Simulation summary

Within RPBE on r²SCAN geometries, Ag impurity in tungsten carbide (#187) (rich limits set by the pure elements or spontaneous vacancies, ignoring other compounds) (remark: the same calculation in r2SCAN missed its lab check) is found to have an equilibrium activation energy of diffusion by W vacancies, from its most stable site (W-rich) of 8.94 eV and an equilibrium activation energy of diffusion by W vacancies, from its most stable site (C-rich) of 8.54 eV.
Within r2SCAN, Ru impurity in tungsten disilicide (#139) (rich limits set by the pure elements or spontaneous vacancies, ignoring other compounds) (remark: this method missed its lab check; may not be converged with the cell's size; this route is in doubt) is found to have an equilibrium activation energy of diffusion by W vacancies, from its most stable site (W-rich) of 10.02 eV and an equilibrium activation energy of diffusion by W vacancies, from its most stable site (Si-rich) of 9.08 eV.
Dissolved Si in W2C (P-31m) (rich limits set by the pure elements or spontaneous vacancies, ignoring other compounds) was studied in PBEsol on r²SCAN geometries (remark: the same calculation in r2SCAN missed its lab check), where its equilibrium activation energy of diffusion by W vacancies, from its most stable site (W-rich) equals 3.85 eV and its equilibrium activation energy of diffusion by W vacancies, from its most stable site (C-rich) equals 3.75 eV.